| crystal | system | method | remark | result |
|---|---|---|---|---|
| gaseous Fe(CO)3(NMe3) | name: tricarbonyl(trimethylamine)iron | ωB97X-D3(BJ) | - | centre-to-ligand Fe–C distance 1.838 Å; distance between Fe and N 2.099 Å; C–Fe–C angle 99 °; C–Fe–N interatomic angle 119 ° |
| gaseous Fe(CO)4⁺ | doublet, cation of: tetracarbonyliron | ωB97X-D3(BJ) | a ground state's spin is unsure | centre-to-ligand Fe–C distance 1.903 Å; smallest C–Fe–C valence angle 90 °; maximum C-Fe-C angle 180 ° |
| gaseous Fe(CO)2(NO)⁺ | triplet, cation of: dicarbonyl(nitrosyl)iron | ωB97X-D3(BJ) | - | centre-to-ligand Fe–C distance 2.036 Å; distance between Fe and N 1.748 Å; C–Fe–C angle 148 °; C–Fe–N interatomic angle 106 ° |
| gaseous Fe(CO)2⁺ | quartet, cation of: dicarbonyliron | ωB97X-D3(BJ) | - | centre-to-ligand Fe–C distance 1.970 Å; C–Fe–C angle 180 ° |